Calculations on interstitial H in a non-crystalline In-Ga-Zn mixed oxide (In:Ga:Zn = 2:1:2 by moles of metal) (161-atom supercell, sample 5, EF at the CBM, referenced to ½H2) with HSE06 (relaxed in HSE06) (remark: a learned potential made the glass; the activation energy is too high, to judge by measurements) yield an E_f + Em (lowest formation energy, long-range migration barrier), q = +1 of 0.14 eV.
With r2SCAN+rVV10, we obtain for O3 adsorbed on dried amorphous SiO2, with strained, exposed Si and 1.4 free OH per nm² (coverage 0.69 per nm², intact) (remark: one small patch, and a learned potential made the glass; the surface is metastable, as it has a lower form) a surface preparation energy (distortion to the adsorption geometry) of 1.43 eV, an adsorbate deformation energy of 0.51 eV, an adsorbate-surface interaction energy E_int at the adsorbed geometry of -2.66 eV, a dispersion component of the adsorption energy from the nonlocal correlation functional of -0.15 eV, an adsorption-induced change in zero-point energy of 0.05 eV and a maximum adsorbate vibrational wavenumber (harmonic approximation) of 1281 cm⁻¹.
With r2SCAN+rVV10//rev-vdW-DF2, we obtain for the reaction CH3OH* → CH3* + OH* on Ru(10-11) (remark: the same calculation in rev-vdW-DF2 missed its lab check) a forward activation barrier from the adsorbed reactant of 1.45 eV and a transition-state energy referenced to the vapor-phase reactant of 0.48 eV.
With HSE, we obtain for Mg incorporated on the Zn sublattice adjacent to a Zn antisite on the Ga site in InGaZnO4 (No. 10) (Ga and Zn ordered in rows, charge 0, spin 1/2, about C1 symmetry, nucleus: O with 3 Zn at 1.98 to 1.99 Å and 1 Ga at 2.00 Å, 2.63 Å from the atom with the most spin) a smallest-magnitude principal value of the ¹⁷O hyperfine tensor of 4.23 MHz, an intermediate-magnitude principal value of the ¹⁷O hyperfine tensor of 4.26 MHz, a principal component of A(¹⁷O) with the largest absolute value of -35.4 MHz and a core-polarisation term of the isotropic ¹⁷O HFCC of 11.2 MHz.